First-principles data

## tetragonal OPb (P4/nmm)
r²SCAN results
density: 8.74 g/cm³
energy above competing phases: -196 meV/atom
cohesive energy: 4.08 eV/atom
experiment: density = 9350 kg/m³ (red, 298 K), cohesive energy = 3.4214 eV per atom (red, 0 K)

## hexagonal Cu3Ga2O6Sc (P63/mcm)
r²SCAN+U results
density: 5.65 g/cm³
energy above competing phases: 28 meV/atom

## Zn2Sc2O5 (R3m)
r²SCAN results
density: 4.55 g/cm³
energy above competing phases: 106 meV/atom
cohesive energy: 5.57 eV/atom

## rhombohedral Br2H2MgSi2 (R-3m)
r²SCAN+rVV10 results
density: 2.75 g/cm³
energy above competing phases: 30 meV/atom
cohesive energy: 3.43 eV/atom

## orthorhombic AuNaO2 (Cmcm)
r²SCAN results
density: 7.16 g/cm³
energy above competing phases: 52 meV/atom
cohesive energy: 3.37 eV/atom

## orthorhombic ordered Ca2Ge0.5Si0.5 (Cmmm)
r²SCAN results
density: 2.04 g/cm³
energy above competing phases: 179 meV/atom
cohesive energy: 3.27 eV/atom
states at Fermi level: 0.02 per eV per atom

## orthorhombic FNO2 (Fmm2)
r²SCAN+rVV10 results
density: 2.07 g/cm³
energy above competing phases: -133 meV/atom
cohesive energy: 3.37 eV/atom
experiment: FNO2 (solid): density = 1.92 g/cm³

## Sr2PaP3 (C2/m)
r²SCAN+rVV10 results
density: 5.20 g/cm³
energy above competing phases: 24 meV/atom
cohesive energy: 4.99 eV/atom

## famatinite (Cu3S4Sb)
r²SCAN results
density: 4.72 g/cm³
energy above competing phases: 15 meV/atom
cohesive energy: 3.57 eV/atom
states at Fermi level: 0.12 per eV per atom
experiment: density = 4.52 g/cm³ (famatinite)

## triclinic Li11Nb12O36 (P1)
r²SCAN results
density: 4.60 g/cm³
energy above competing phases: 29 meV/atom
cohesive energy: 6.09 eV/atom

## α-SnO (P4/nmm)
GGA-PBEsol results
density: 6.51 g/cm³
energy above competing phases: -25 meV/atom
states at Fermi level: 0.05 per eV per atom
experiment: density = 6.45 g/cm³ (tetragonal, 298 K)

## CuSbTe2 (P3m1)
r²SCAN+rVV10 results
density: 6.52 g/cm³
cohesive energy: 3.05 eV/atom

## tetragonal AsTeZr (P4/nmm)
r²SCAN+D4 results
density: 6.69 g/cm³
energy above competing phases: 39 meV/atom
states at Fermi level: 0.26 per eV per atom

## LaLu(BO3)2 (P-1)
r²SCAN results
density: 6.25 g/cm³
energy above competing phases: 28 meV/atom
cohesive energy: 7.08 eV/atom

## rhombohedral B2O8Pa2Sr (R-3m)
r²SCAN+rVV10 results
density: 8.47 g/cm³
energy above competing phases: 200 meV/atom
cohesive energy: 7.10 eV/atom

## monoclinic ordered MnGe0.25Si0.75 (Pm)
r²SCAN results
density: 5.69 g/cm³
energy above competing phases: 137 meV/atom
cohesive energy: 4.03 eV/atom
states at Fermi level: 0.34 per eV per atom

## triclinic Bi7O24Pt10 (P1)
r²SCAN results
density: 11.72 g/cm³
energy above competing phases: 45 meV/atom
cohesive energy: 4.31 eV/atom
states at Fermi level: 0.38 per eV per atom

## Li3Nd3Te2O12 (Ia-3d)
r²SCAN results
density: 6.01 g/cm³
energy above competing phases: -42 meV/atom

## SnGe4S6 (F-43m)
r²SCAN results
density: 2.97 g/cm³
cohesive energy: 3.61 eV/atom

## cubic BiLiSc (F-43m)
r²SCAN results
density: 6.55 g/cm³
energy above competing phases: 330 meV/atom
cohesive energy: 2.99 eV/atom
states at Fermi level: 0.57 per eV per atom

## FeCo4Ni3 (R-3m)
r²SCAN results
density: 9.02 g/cm³
energy above competing phases: 48 meV/atom
cohesive energy: 4.69 eV/atom
states at Fermi level: 0.89 per eV per atom

## rhombohedral InKO2 (R-3m)
r²SCAN results
density: 5.33 g/cm³
energy above competing phases: -117 meV/atom
cohesive energy: 4.05 eV/atom

## RaTiS3 (P63/mmc)
r²SCAN+rVV10 results
density: 5.18 g/cm³
energy above competing phases: 8 meV/atom
cohesive energy: 5.12 eV/atom
states at Fermi level: 0.05 per eV per atom

## orthorhombic Ge3Y (Cmmm)
r²SCAN results
density: 6.15 g/cm³
energy above competing phases: 46 meV/atom
cohesive energy: 4.41 eV/atom
states at Fermi level: 0.27 per eV per atom